Computed values

RPBE on rescaled r2SCAN geometries predicts that one F atom captured by the O monovacancy in RuO$_{2}$ [P4$_{2}$/mnm] (F coordinated by 3 Ru and 1 O) (remark: not checked against measurements; run without spin, though r2SCAN would give the crystal moments) has a ZPE-uncorrected E$_{bind}$(F_i–vacancy) with attraction taken as positive of 6.02 eV and a trapping energy of interstitial fluorine at the vacancy (positive if trapping is favourable, including r2SCAN zero-point energy) of 6.03 eV. r2SCAN predicts that the F–vacancy complex in Au [Fm$\bar{3}$m] (nearest neighbors of F: 12 Au) (remark: not checked against measurements; it has a very soft mode at the vacancy, so its vibrations are rough) has a vacancy trapping energy of interstitial fluorine with zero-point correction (positive when trapping is favorable) of 1.38 eV. r2SCAN+rVV10 on rescaled r2SCAN geometries gives one F atom captured by the Al monovacancy in Ti$_{2}$AlN [P6$_{3}$/mmc] (nearest neighbors of F: 3 Ti) (remark: not checked against measurements) a ZPE-uncorrected E$_{bind}$(F_i–vacancy) with attraction taken as positive of 2.06 eV and a trapping energy of interstitial fluorine at the vacancy (positive if trapping is favourable, including r2SCAN zero-point energy) of 2.04 eV. r2SCAN predicts that one F atom captured by the N monovacancy in Ta$_{5}$N$_{6}$ [P6$_{3}$/mcm] (F coordinated by 4 Ta and 4 N) (remark: not checked against measurements; the real crystal is probably full of vacancies, unlike this ideal one) has a ZPE-uncorrected E$_{bind}$(F_i–vacancy) with attraction taken as positive of 2.67 eV and a vacancy trapping energy of interstitial fluorine with zero-point correction (positive when trapping is favorable) of 2.69 eV.